{"formula": "monoclinic Al₈As₇Sb", "sg": "Cm, #8", "case": "Ge_{Al} (site 5 of 8), substituted fraction x = 1/16", "xc": "DFT (LDA)", "calculated widest DOS gap near the Fermi level EF [eV]": 0.544, "calculated energy gap between occupied and unoccupied states [eV]": 0.000}
{"formula": "tetragonal Sn₂CuLi₂", "sg": "I4₁/amd, #141", "xc": "DFT-PBEsol", "density of states within about 0.2 eV of the Fermi energy [states/eV per atom]": 0.273}
{"formula": "Pd5Sn7", "sg": "I4mm", "case": "neutral O interstitial, 36-atom cell", "xc": "HLE17", "density of states within about 0.4 eV of the Fermi energy [states/eV per atom]": 0.371}
{"formula": "Hf2NiC", "sg": "Cmcm", "xc": "DFT-r2SCAN", "unit cell dimension a [Å]": 3.342, "lattice constant b [Å]": 20.29, "unit-cell parameter c [Å]": 3.394, "theoretical density [g/cm³]": 12.34, "average nearest-neighbor distance [Å]": 2.279, "shortest interatomic distance [Å]": 2.236}